DFT results

hybrid DFT (HSE06) run on monoclinic Ga2O3, Mg_Ga–Al_Ga center, charge +1, spin 1, on the Ga site with 6 O at a mean 2.00 Å and the Ga site with 6 O at a mean 2.00 Å, about C1 symmetry, nucleus: Ga with 6 O at 1.93 to 2.11 Å, 2.11 Å from the atom with the most spin (remark: the isotropic part lacks core polarization) finished: principal value of A(⁶⁹Ga) closest to zero = -19.0 MHz, middle principal value of A(⁶⁹Ga) by magnitude = -19.4 MHz, ⁶⁹Ga A-tensor eigenvalue of largest magnitude = -19.7 MHz
hybrid DFT (HSE06) run on wurtzite GaN, Sc_Ga–Fe_Ga center, charge 0, spin 5/2, about C1 symmetry, nucleus: Ga with 4 N at 1.93 to 1.96 Å, 3.21 Å from the atom with the most spin (remark: the isotropic part lacks core polarization) finished: principal value of A(⁶⁹Ga) closest to zero = 5.86 MHz, middle principal value of A(⁶⁹Ga) by magnitude = 6.57 MHz, ⁶⁹Ga A-tensor eigenvalue of largest magnitude = 9.50 MHz